When a (100)-oriented surface of NiBa2B2O6 in C2/m, No. 12 (12.3 Å film) is calculated with N12-SX, the total magnetic moment per atom is 0.18 μB per atom. We ran HSE06 hybrid DFT on a (010) film of Ta2NbAsP2 (about 15 Å thick ({10-10} on the underlying hexagonal axes), with V for the outermost Ta) and found that its total magnetic moment per atom is 0.23 μB per atom. We ran DFT (PBEsol) on the (100) surface of Pu2Pt2In in P4/mbm (7.6 Å film) (remark: not the ground state) and found that its total magnetic moment per atom is 2.17 μB per atom. We ran r2SCAN meta-GGA on a (11-20)-oriented surface of PtRuBaO6 in P312, No. 149 (5.3 Å film) and found that its total magnetic moment per atom is 0.00 μB per atom. When CuCo5Ti6 in Immm, No. 71 is calculated with r2SCAN meta-GGA, the total magnetic moment per atom is 0.30 μB per atom. When a (110)-oriented surface of Rh4Cr in I4/m, No. 87 (4.2 Å film) is calculated with DFT (PBEsol), the total magnetic moment per atom is 0.40 μB per atom. We ran r2SCAN meta-GGA on a (110)-oriented surface of Pd2PtFe3 in Pmmm, No. 47 (6.5 Å film) and found that its total magnetic moment per atom is 1.77 μB per atom. When a (10-11)-oriented surface of Cu2Pt2Co in R-3m, No. 166 (4.6 Å film) is calculated with r2SCAN meta-GGA, the total magnetic moment per atom is 0.57 μB per atom. We ran DFT-LDA on a (010)-oriented surface of Fe5As in Cmmm, No. 65 (17.8 Å film) and found that its total magnetic moment per atom is 1.70 μB per atom. We ran DFT (PBEsol) on a (001)-oriented surface of pyroxene CoSrGe2O6 (7.9 Å film) and found that its total magnetic moment per atom is 0.30 μB per atom. We ran DFT (PBEsol) on a (100)-oriented surface of AlZnFe2 in I-4m2, No. 119 (3.6 Å film) and found that its total magnetic moment per atom is 0.74 μB per atom. We ran MS0 on WCo4 in I4/m and found that its total magnetic moment per atom is 1.05 μB per atom. When a film, in (11-20) orientation, of CuSrBaGe (about 9 Å thick (on the ordered crystal's own axes), with Li for the outermost Ba) is calculated with HSE06 hybrid DFT (remark: doubtful), the total magnetic moment per atom is 0.07 μB per atom. When Co2FeB in Pnma, No. 62 is calculated with HSE06 hybrid DFT, the total magnetic moment per atom is 1.54 μB per atom. We ran DFT (PBEsol) on a (11-20)-oriented surface of VNbTa2N4 in P-6m2, No. 187 (7.2 Å film) and found that its total magnetic moment per atom is 0.05 μB per atom. We ran DFT (PBEsol) on a (100)-oriented surface of Fe4LuGe2 in P4_2/mnm, No. 136 (10.5 Å film) and found that its total magnetic moment per atom is 0.64 μB per atom.